DFT results

Q: What does optB88-vdW//rev-vdW-DF2 give for the elementary step SiH4* + Cl* ⟶ SiH3* + HCl* on Cl-precovered Mo(321) at 7.2 Cl per nm² (1.11 nm² cell) (remark: the same calculation in rev-vdW-DF2 missed its lab check on clean surfaces' barriers; the barrier may be far too high, as the path may not begin at the reactant's lowest pose; the layer rearranges into a higher form than its reference, and a lower one may exist; the path's real top is probably higher; a lower path, on which other bonds change too, may exist; only an estimate, as no saddle converged)?
A: The reverse activation barrier from the separately adsorbed products is 2.65 eV.

Q: What does RPBE//rev-vdW-DF2 give for the formation of CH3* and OH* from CH3OH* on ruthenium (10-15) precovered with C2H5 at an areal density of 5.9 × 10¹⁴ cm⁻² (1.35 nm² cell) (remark: the layer rearranges into a higher form than its reference, and a lower one may exist; the layer rearranges into a lower form than its reference; the layer has a lower arrangement that the search missed; the search may have missed a lower arrangement of the layer)?
A: The reverse activation barrier from the separately adsorbed products is 1.83 eV.

Task: estimate the optB88-vdW//rev-vdW-DF2 result for the reaction Si2H6* → 2 SiH3* on Ni-terminated δ-Ni2Si(100) (axes b < a < c) precovered with 13.4 Si per nm² (1.05 nm² cell) (remark: the same calculation in rev-vdW-DF2 missed its lab check on clean surfaces' barriers; the surface itself rearranges).
Answer: reverse activation barrier from the separately adsorbed products 2.64 eV

Q: What does optB88-vdW//rev-vdW-DF2 give for the elementary step SiH4* → SiH3* + H* on CoSi(100) (Co/Si termination) precovered with 1.9 ethylcyclopentadienyl (EtCp) per nm² (1.56 nm² cell) (remark: the same calculation in rev-vdW-DF2 missed its lab check on clean surfaces' barriers; the saddle has no imaginary mode on a rigid slab; the saddle is mainly another motion than the bond's breaking)?
A: The reverse activation barrier from the separately adsorbed products is 0.34 eV and the energy of the transition state relative to the gas-phase reactant is -1.06 eV.

Q: What does optB88-vdW//rev-vdW-DF2 give for CHC* → C2* + H* on Ru/Si-terminated RuSi(110) (CsCl-type) with 14.4 Si per nm² already adsorbed (0.97 nm² cell) (remark: the same calculation in rev-vdW-DF2 missed its lab check on clean surfaces' barriers; the surface itself rearranges; the barrier may be too high, as the path starts above the reactants' lowest state)?
A: The reverse activation barrier from the separately adsorbed products is 1.33 eV.

Q: What does r2SCAN+rVV10//rev-vdW-DF2 give for the elementary step CH3CCCCH2* → CH3CC* + CH2C* on RhAl(110) (Al/Rh termination) precovered with 4.9 AlCl per nm² (1.01 nm² cell) (remark: the same calculation in rev-vdW-DF2 missed its lab check on clean surfaces' barriers)?
A: The reverse activation barrier from the separately adsorbed products is 1.24 eV and the energy of the transition state less that on the clean surface, both relative to the gas is 0.78 eV.

Q: What does rev-vdW-DF2 give for the reaction SiH3CH3* → SiH2CH3* + H* on Si-terminated tetragonal MoSi2(112) precovered with 6.5 Br per nm² (1.24 nm² cell) (remark: this method missed its lab check on clean surfaces' barriers; the surface itself rearranges; the layer rearranges into a higher form than its reference, and a lower one may exist; the layer has a lower arrangement that the search missed)?
A: The reverse activation barrier from the separately adsorbed products is 1.21 eV.

Task: estimate the RPBE//rev-vdW-DF2 result for H2O2* → 2 OH* on Cl-precovered Ir(111) (7.8 Cl/nm²) (1.03 nm² cell) (remark: the layer rearranges into a higher form than its reference, and a lower one may exist; the saddle has no imaginary mode on a rigid slab; the search may have missed a lower arrangement of the layer; the saddle is mainly another motion than the bond's breaking).
Answer: reverse activation barrier from the separately adsorbed products 1.95 eV